Task: estimate the rev-vdW-DF2 result for a (001)-oriented surface of Ba$_2$Ag$_2$S$_2$Se [C2/m] (thickness t = 17.8 Å).
Answer: electron affinity 3.46 eV

Task: estimate the DFT-PBEsol result for a (010)-oriented surface of ordered InP$_{0.25}$As$_{0.75}$ [Cm] (thickness t = 4.3 Å).
Answer: electron affinity 3.62 eV

Q: What does DFT (r2SCAN) give for a (11$\bar{2}$0)-oriented surface of Cd$_3$HgS$_2$Se$_2$ [R3m] (thickness t = 10.5 Å)?
A: The electron affinity is 4.54 eV.

Q: What does DFT (LDA) give for a (010)-oriented surface of Rb$_2$AgCl$_7$ [C2/m] (thickness t = 10.3 Å)?
A: The electron affinity is 6.25 eV.

In the lab, In2O3 (Ia-3) shows an electron affinity of 4.45 eV.
Q: What does hybrid DFT (HSE06) give for the (11-20) surface of In2O3 [R-3] (5.5 Å film)?
A: The electron affinity is 4.92 eV.

Q: What does TM give for a (010)-oriented surface of Cd$_2$HgSeTe$_2$ [Cmc2$_1$] (thickness t = 11.7 Å)?
A: The electron affinity is 4.24 eV.

Task: estimate the DFT-PBEsol result for a (110)-oriented surface of Tl$_2$Cu$_2$GeTe$_4$ [Fmm2] (thickness t = 4.1 Å).
Answer: electron affinity 4.49 eV

Task: estimate the DFT (r2SCAN) result for a (11$\bar{2}$0)-oriented surface of Cd$_2$Zn$_2$S$_3$Se [R3m] (thickness t = 6.0 Å).
Answer: electron affinity 3.78 eV

Task: estimate the hybrid DFT (HSE06) result for a (110)-oriented surface of Fe$_5$O$_8$ [C2/m] (thickness t = 4.8 Å) (remark: doubtful).
Answer: electron affinity 4.97 eV

Q: What does hybrid DFT (HSE06) give for the (10-11) surface of BaCa2P2 [P-3m1] (7.2 Å film)?
A: The electron affinity is 1.42 eV.

Task: estimate the DFT-PBEsol result for a (100)-oriented surface of Mg$_2$ZnN$_2$ [C2/m] (thickness t = 18.5 Å).
Answer: electron affinity 3.76 eV

Q: What does r2SCAN+D3(BJ)-ATM give for a (010)-oriented surface of VAlO$_3$ [P2$_1$/m] (thickness t = 12.2 Å) (remark: not the ground state)?
A: The electron affinity is 3.58 eV.

Task: estimate the DFT-PBEsol result for a film, in (11$\bar{2}$0) orientation, of MgLa$_2$HfO$_6$ (about 11 Å thick, with selenium in place of the outermost oxygen).
Answer: electron affinity 4.14 eV

Q: What does DFT (r2SCAN) give for a (11$\bar{2}$0)-oriented surface of ordered AlAs$_{0.4}$Sb$_{0.6}$ [R3m] (thickness t = 8.4 Å)?
A: The electron affinity is 4.10 eV.

Task: estimate the hybrid DFT (HSE06) result for a (010)-oriented surface of Ti$_3$Pt$_2$NiGe$_3$ [Imm2] (thickness t = 12.3 Å).
Answer: electron affinity 4.09 eV

Q: What does SCAN+rVV10 give for the (001) surface of SrGeN2 [P21/c] (5.2 Å film)?
A: The electron affinity is 1.84 eV.

Task: estimate the hybrid DFT (HSE06) result for a (010)-oriented surface of Ga$_3$PAs$_2$ [Cc] (thickness t = 17.8 Å).
Answer: electron affinity 3.87 eV

Q: What does DFT (r2SCAN) give for a (11$\bar{2}$0)-oriented surface of CsAuF$_6$ [R$\bar{3}$] (thickness t = 11.9 Å)?
A: The electron affinity is 6.30 eV.

Q: What does hybrid DFT (HSE06) give for a (001)-oriented surface of KNaRu$_2$O$_6$ [C2/c] (thickness t = 3.4 Å) (remark: not the ground state; doubtful: a missing or small moment may come from starting with too little spin, or none)?
A: The electron affinity is 3.80 eV.

Task: estimate the r2SCAN+D3(BJ)-ATM result for a 2D sheet of BiSb$_3$Se$_4$Te$_2$ [Cm] (thickness of 3 layers) (remark: doubtful).
Answer: electron affinity 4.65 eV

Task: estimate the DFT-PBEsol result for a (110)-oriented surface of AgBSe$_2$ [I$\bar{4}$2d] (thickness t = 8.0 Å).
Answer: electron affinity 3.83 eV

Task: estimate the SOGGA result for the (100) surface of Mg2HgZn2Se5 [I-4m2] (4.1 Å film).
Answer: electron affinity 3.70 eV

Task: estimate the DFT-PBEsol result for a 2D sheet of SnSeS.
Answer: electron affinity 5.33 eV

Task: estimate the DFT (LDA) result for the (010) surface of Cs2CaCd2S4 [C2/m] (8.4 Å film).
Answer: electron affinity 3.09 eV

Task: estimate the hybrid DFT (HSE06) result for a 2D sheet of Hf$_2$Zr$_3$S$_7$Se$_3$.
Answer: electron affinity 4.96 eV

Task: estimate the DFT (r2SCAN) result for a (0001)-oriented surface of SrCa$_8$Bi$_6$ [R$\bar{3}$] (thickness t = 14.5 Å).
Answer: electron affinity 2.13 eV

Task: estimate the DFT-PBEsol result for the (001) surface of InGa2AlO6 [C2/c] (10.4 Å film).
Answer: electron affinity 5.18 eV

Task: estimate the DFT (r2SCAN) result for the (010) surface of Be2CdSe3 [Fdd2] (5.8 Å film).
Answer: electron affinity 3.18 eV

Q: What does DFT (LDA) give for a 2D sheet of CoAlCl$_6$?
A: The electron affinity is 5.76 eV.

Q: What does hybrid DFT (HSE06) give for a (100)-oriented surface of In$_5$P$_2$AsSb$_2$ [Imm2] (thickness t = 8.7 Å)?
A: The electron affinity is 3.70 eV.

Q: What does DFT (LDA) give for a (11$\bar{2}$0)-oriented surface of Ba$_2$AuP [R3m] (thickness t = 4.6 Å)?
A: The electron affinity is 2.13 eV.

Experimentally, CuGaSe2 (I-42d) has an electron affinity of 4 eV.
Task: estimate the HSEsol result for the (110) surface of chalcopyrite CuGaSe2 [I-42d] (7.9 Å film).
Answer: electron affinity 3.86 eV